DFT results

Nb6InSn (Pm-3, cubic) by DFT (PBE) (remark: doubtful: the k-mesh, or the interpolation on it, may be too coarse) -> density of states within about 0.2 eV of the Fermi level 1.551 states/eV per atom
TaNbAsP (Imm2) by DFT (PBE) -> density of states within about 0.2 eV of the Fermi level 0.151 states/eV per atom, mean Fermi velocity 3.310 10⁵ m/s
Nb2MoN3 (P-3m1) by DFT (PBEsol) -> density of states within about 0.2 eV of the Fermi level 0.531 states/eV per atom
Ba2TiNbO6 (P4/mmm) by SCAN -> density of states within about 0.2 eV of the Fermi level 0.206 states/eV per atom